Compound & Symmetry & Case & Theory & Remark & Result \\
\hline
CrCoP & Pnma & - & HSE06 & - & magnetic moment 1.32 μB/atom \\
NaAgGa₂Te₄ & I4̄ & - & MACE-MPA-0 (machine-learned potential) & - & θ_D^el 143.4 K \\
Fe₅Pt₂PdNi₂ & Pmmm & (110) facet, 4.3 Å thick & HSE12s & - & theoretical energy band gap 0.00 eV \\
La2Bi2O4IBr3 & I4mm & - & HSE06+D3 & - & optical transition energy (median) 7.587 eV; ΔH_mix relative to LaBiO₂I₂ (P4mm) and LaBiO₂Br₂ (P4mm) 12.15 meV per atom \\
CoGa2Al6 & Immm & (010) surface, 11.9 Å film & PBEsol & - & work function 4.21 eV \\
Pb₃SnS₃Se & R3m & (112̄0) facet, 8.4 Å thick & LDA & - & electron affinity 3.70 eV \\
TeO3 & C2/m & sheet, 2 layers & GW (G₀W₀@PBEsol) & - & theoretical min. direct gap 5.892 eV \\
ordered SnS₀.₅Te₀.₅ & Pmc2₁ & - & RPA@r²SCAN & - & E_form -0.38 eV/atom \\
rutile MoO₂ & P4₂/mnm & (110) facet, 6.9 Å thick & PBEsol+DMFT & - & largest long-lived d-shell local moment in the paramagnetic state 0.242 μB; maximum equal-time d-shell moment 1.662 μB; quasiparticle mass renormalization 1.231 \\
ScTiPd₂ & P4/mmm & - & LDA & doubtful: it includes the strain energy of another functional's geometry & E_form -0.67 eV/atom \\
ordered Ba₀.₅Sr₀.₅ & I4₁/amd & - & HSE06 & - & DOS within ~0.2 eV of E_F 0.880 states/eV per atom \\
ordered LuMo₀.₅W₀.₅N₃ & R3 & - & TM & doubtful: the cell isn't fully relaxed & theoretical energy band gap 1.47 eV \\
TiCoAl2 & R-3m & (11-20) surface, 8.3 Å film & r²SCAN & - & work function 3.74 eV \\
CaCu₄Al₈ & I4/mmm & - & PBEsol & - & atomic volume 15.1 A^3/atom \\
YMo₂Si₂C & P4/mmm & Ge_Si center, 1 of 16 replaced & r²SCAN & - & DOS within ~0.4 eV of E_F 0.492 states/eV per atom \\
ordered InSe₀.₇₅S₀.₂₅ & - & two-dimensional (2D) nanosheet & vdW-DF-C09 & - & effective mass of electrons 0.20 m0 \\